Calculated properties

the aqueous cleavage of the Si-Si bond of SiH2F-SiH3 (a cluster model of silicon) by water (helped by NH3), 3 further explicit waters, etchant at 1 mol/L, associative path by DLPNO-CCSD(T)/CBS//B3LYP-D4 plus ωB97M-V/SMD solvation (remark: this method missed its lab check; the change with temperature is unreliable) -> log₁₀(k_TST/s⁻¹) per bond (80 °C, [etchant] = 1 M) 3.2
ScAl [Pm-3m], Fe on Al's site by optB86b-vdW on r2SCAN geometries -> μ(Fe) 1.19 μB
gaseous Pt(CO)3(PMe3), name: tricarbonyl(trimethylphosphine)platinum by G0W0@ωB97X-D3(BJ)//ωB97X-D3(BJ) (remark: not checked against measurements) -> BE of occupied level 1 (levels counted from the highest, degeneracies grouped) 7.6 eV, BE of occupied level 2 (levels counted from the highest, degeneracies grouped) 8.4 eV, BE of occupied level 3 (levels counted from the highest, degeneracies grouped) 10.4 eV, BE of occupied level 4 (levels counted from the highest, degeneracies grouped) 12.0 eV, BE of occupied level 5 (levels counted from the highest, degeneracies grouped) 12.4 eV, BE of occupied level 6 (levels counted from the highest, degeneracies grouped) 14.2 eV
α-cristobalite SiO2 (101) bearing 2.4 Me3SiO groups/nm² and 2.4 OH/nm², reaction O-H* + InMe3 → O-InMe2* + CH4 (first ligand exchange), periodic cell with a 1.63 nm² cross section by transition-state theory on HSE06-D3(BJ)//r2SCAN+rVV10 (remark: r2SCAN+rVV10 missed its lab check on barriers) -> log_10 k(300 °C) for barrier crossing by the adsorbed reactant (k in s⁻¹) 6.6, log_10 k(400 °C) for barrier crossing by the adsorbed reactant (k in s⁻¹) 7.5
amorphous indium zinc oxide with an atomic In:Zn ratio of 1:3, 12 non-hydroxyl O atoms (those within 4 Å of the defect) at interstitial H (charge -1; as a hydroxyl; nearest metals Zn at 2.2 Å, Zn at 2.4 Å, Zn at 2.5 Å, Zn at 2.5 Å and Zn at 2.6 Å) by r2SCAN (remark: not checked against measurements; a learned potential made the glass; it may ionize in a larger cell; metals trap two of the electrons, and in HSE06 such forms are almost never as stable as charge +1; without the cell's charged background, about 0.2 eV higher per unit of positive charge) -> mean O 1s binding energy shift in the initial-state approximation, relative to the same atoms without the defect -0.20 eV
breaking of the silicon-silicon bond in SiH(SiH3)2-SiH3 (a molecular model of silicon) by the HF2⁻ ion in water, microsolvated with 1 extra H2O, 1 mol·L⁻¹ etchant, associative (via adduct) by PBE0-D3(BJ)/SMD//B3LYP-D4 (remark: this method missed its lab check; in ωB97M-V/SMD it lies below a neighboring minimum, so is no barrier from that side; with so few waters the separated reactants lie too high, so the etchant seems too reactive) -> Gibbs free energy of TS3 (H transfer) relative to the separated reactants at 25 °C 106.7 kJ/mol
Rh [Fm-3m], free-standing [110] NW (diameter 1.67 nm), periodic cell of 43 atoms, current parallel to the wire, at 300 K by PBEsol on rescaled r2SCAN geometries (remark: not checked against measurements; functionals differ widely on its moments) -> ballistic conductance for a Fermi level shift of -0.2 eV 46.6 G₀, ballistic conductance for a Fermi level shift of -0.1 eV 44.8 G₀, ballistic conductance for a Fermi level shift of +0.1 eV 43.9 G₀, ballistic conductance for a Fermi level shift of +0.2 eV 44.9 G₀
hydroxylated m-HfO2(-111) slab with 2.3 singly coordinated and 2.3 bridge-bonded OH groups per nm² of surface, C atom (in C3H7AlO; bonded to H, O and 2 C) of the adsorbed product of the step O-H* + O-AlMe(OiPr)* → (O)2Al(OiPr)* + CH4 (earlier: AlMe2(OiPr) monomer binds at O-H and loses Me as CH4), coverage 0.76 × 10¹⁴ cm⁻² by HSE06 ΔSCF on r2SCAN+rVV10 geometries (remark: its lab check passed, but had no case like this; the product may have lower forms) -> C 1s core ionization energy (relative to the vacuum level of the surface with no adsorbate, calibrated using one experimental peak) 291.55 eV